Computed values

Within transition-state theory on r²SCAN+rVV10, the reaction O-H* + Ru(cymene)(chd) → O-Ru(chd)(cymene·H)* (Ru(cymene)(chd) = (1,3-cyclohexadiene)(p-cymene)ruthenium) at a full inhibitor layer of acetic acid (bound by AcOH + OH* → C2H3O2* + H2O; 0.7 per nm²) on methylated a-SiO2 representing SiOCH, with surface densities of 2.8 nm⁻² for Si-CH3 and 1.4 nm⁻² for OH (1.45 nm² cell, gas at 10 Pa) (remark: not checked against measurements; an unconfirmed saddle; one patch of a glass that a learned potential made; the product can fall back, so it assumes a further step that takes 1 s; the slab may have a lower form; with estimated vibrations) is found to have a log10 of the net rate per site in s⁻¹, ignoring competing reactions (150 °C) of -25.7, a log10 of the net rate per site in s⁻¹, ignoring competing reactions (250 °C) of -23.9 and a log10 of the net rate per site in s⁻¹, ignoring competing reactions (350 °C) of -22.7.